DFT results

We ran HISS on a Ti dopant on an In site (site 1 of 4) in In₄Ga₃Sb₇ in Imm2 (1 of 8 replaced) and found that its computed widest DOS gap near the Fermi level E_F is 0.782 eV, its computed HOMO-LUMO energy gap ΔE_HL is 0.782 eV, its total spin magnetic moment of the cell is 1 Bohr magnetons and its maximum spin magnetic moment on a single atom is 1.031 Bohr magnetons.

When a two-dimensional (2D) nanosheet of MnS₂ in P6₃mc (thickness 1 layer) is calculated with rev-vdW-DF2, the formation energy is -0.62 eV/atom.

We ran DFT-HSE06 on a two-dimensional (2D) nanosheet of BiSbTe₃ in R3m (thickness 1 layer) and found that its computed E_g is 1.15 eV.

We ran PET-OMAD-S (machine-learned potential) on a Br dopant on a Te site in Y₅Te in P4/mmm (1 of 4 replaced) and found that its substitutional energy is 0.28 eV.